r2SCAN run on MgNi4Al6SiO16 in I-42d finished: density = 4.48 g/cm³, crystal binding energy relative to isolated atoms = 5.94 eV/atom
r2SCAN run on KMn₄As₃ in P4/mmm finished: incompressibility = 34 GPa
r2SCAN run on Co₂ZrGe in Fm3̄m, (331) surface finished: work function = 4.1 eV
r2SCAN run on Fr₂RbScF₆ in Fm3̄m, (331) surface finished: γ_surf = 0.4 J m⁻²
the RPA on the bulk modulus (on r²SCAN's orbitals) run on Nb₆BiSb in Fmmm finished: bulk modulus in the random-phase approximation = 156 GPa
r2SCAN run on TaCoAs₂ in P6₃/mmc finished: incompressibility = 178 GPa
r2SCAN run on GeW2O6 in Cmcm finished: magnetization M = 0.0 μB per atom
r2SCAN run on Ca₂CuSnGeAs in P6₃mc finished: G-modulus = 41 GPa, modulus of elasticity = 100 GPa
r2SCAN run on Li2Fe2Os2O9 in P-3c1, (10-12) surface finished: γ_surf = 1.2 J m⁻²
r2SCAN run on ZrSnGe in C2/m finished: density = 7.39 g/cm³, ΔE vs. competing phases = 69 meV per atom, crystal binding energy relative to isolated atoms = 4.79 eV/atom, DOS at the Fermi level = 0.32 per eV per atom
r2SCAN run on Mo₃Ag₂Si₅ in P4/nmm finished: density = 7.40 g/cm³, ΔE vs. competing phases = 119 meV per atom, crystal binding energy relative to isolated atoms = 4.85 eV/atom, DOS at the Fermi level = 0.29 per eV per atom
r2SCAN run on CeTiGe2 in P4/mmm finished: calculated electronic band gap = 0.0 eV